Task: estimate the r2SCAN+rVV10 result for Si2H6 adsorbate on a dried a-SiO2 slab with strained, exposed Si and 1.4 free OH groups/nm² (adsorbed without dissociation, 0.69/nm²) (remark: one small patch, and a learned potential made the glass; the surface is metastable, as it has a lower form; at best metastable, as a reacted form is lower in r2SCAN+rVV10).
Answer: energy cost of deforming the surface to its adsorbed geometry 0.01 eV, adsorbate strain energy (distortion/interaction analysis) 0.01 eV, interaction energy of adsorbate and substrate frozen in their adsorbed geometries -0.52 eV and adsorption energy contribution from nonlocal vdW correlation -0.31 eV

Task: estimate the r2SCAN+rVV10 result for Hf(OMe)4 adsorbed on Si(100)-(2×1), with one OH and one H on each dimer, and every OH on the same side of the row (adsorbed without dissociation, 0.85/nm²).
Answer: energy cost of deforming the surface to its adsorbed geometry 0.33 eV, adsorbate strain energy (distortion/interaction analysis) 0.55 eV, interaction energy of adsorbate and substrate frozen in their adsorbed geometries -2.17 eV and adsorption energy contribution from nonlocal vdW correlation -0.43 eV